V$_5$MnOs$_4$ intermetallic (P4/mmm, #123) by PBEsol => B$_0$ 305 GPa
Ta$_3$Ni$_4$ intermetallic (I4/mmm, #139), -2% uniaxial strain parallel to [100] by TM => density of states within about 0.2 eV of the Fermi energy 0.508 states/eV per atom
TiMo3Se2Te6 (P3m1), -1% biaxial strain in the (0001) plane by r2SCAN => density of states within about 0.4 eV of the Fermi energy 0.277 states/eV per atom
Co$_2$NiSn intermetallic (P4/mmm, #123), keeping the Pd$_2$NiSn lattice by LDA => net magnetic moment μ 0.56 μB/atom
SiGeO4 (Cmmm) by PBEsol => average volume per atom 8.6 Å³ per atom
Pb$_2$ScBiO$_6$ (lead scandium bismuth oxide) (Fm-3m, #225) by WC => calculated E$_{gap}$ 2.10 eV
CdHgSSe (P3m1, #156), (0001)-plane biaxial strain: -2.4% by r2SCAN => a 4.167 angstrom, lattice parameter c 7.132 angstrom, crystallographic density D$_x$ 6.567 g/cc, mean nearest-neighbour (NN) spacing 2.569 angstrom, distance from sulfur to the closest atom in its first coordination shell 2.542 angstrom, distance from S to its farthest first-shell neighbor 2.549 angstrom
Ag5Se2Cl (C2/m), +2.4% biaxial strain in the (001) plane, other dimensions held by HSE06 => calculated minimum direct band gap 2.178 eV, hole eff. mass (directional harmonic avg.) 0.730 m_0, strain energy per atom 7.003 meV/atom, avg. in-plane stress (+ = tension) 2.037 GPa
InCl3, sheet by HSE06 => ionisation energy 9.19 eV
ScIrCoSi (scandium iridium cobalt silicide) (F-43m, #216) by PBEsol+DMFT => highest long-lived on-site d-electron moment in the paramagnetic (PM) phase 0.744 Bohr magnetons, maximum equal-time d-shell moment 1.505 Bohr magnetons, mass enhancement factor 2.364
Co5CuAl6 (Cmmm) by r2SCAN => net magnetic moment μ 0.22 μB/atom
SrAg2SnS4 (I222), -0.8% uniaxial strain along [010] by r2SCAN => average volume per atom 24.0 Å³ per atom
Nb$_3$B$_4$ (niobium boride) (Immm, #71), sheared by +4.5% between the [010] and [100] axes by LDA => density of states within about 0.2 eV of the Fermi energy 0.297 states/eV per atom
Y$_6$IrS$_{12}$ (yttrium iridium sulfide) (R-3, #148) by MACE-MPA-0 (machine-learned potential) => lowest Γ-point phonon frequency excluding acoustic modes (imaginary reported as negative) 40.85 1/cm
Ba$_2$Pt$_6$Si (barium platinum silicide) (C2/m, #12) by PET-OMat-S (machine-learned potential) => average volume per atom 20.3 Å³ per atom
Sn2PtS6 (C2/m), -1% biaxial strain in the (001) plane by DD-r²SCANH => calculated minimum direct band gap 2.509 eV